DFT results

SevenNet-0 (machine-learned potential) run on PbCdNa2O4 in I-42m finished: E_f = -1.20 eV atom⁻¹
GGA-PBEsol run on SrPdO3 in P6322 finished: C13 = 65.33 GPa, C33 = 266.1 GPa, C44 = 46.62 GPa, ν (Hill average) = 0.312, longitudinal acoustic velocity (polycrystalline average) = 5.342 km s⁻¹, transverse wave speed c_T in a polycrystalline solid = 2.790 km s⁻¹
HSE run on InAlSb2 in P-4m2, +0.8% biaxial strain in the (001) plane finished: strain perpendicular to the (001) plane = -0.796 %
LDA run on SrCaMgAsBi in Cmc21 finished: hole effective mass (harmonic mean over directions) = 0.283 m_e
CAM-B3LYP run on C4N6 in Cmce, at 4 GPa finished: calculated energy gap = 6.08 eV
ωB97X run on KBa2SbO in P4/mmm finished: V/N = 31.4 Å^3/atom
GGA-PBEsol run on Zn2HfO4 in Imma finished: incompressibility = 160 GPa
r²SCAN run on InZnAgMn in P4mm, -2.25% uniaxial strain along [110] finished: magnetic moment per atom = 0.88 μB per atom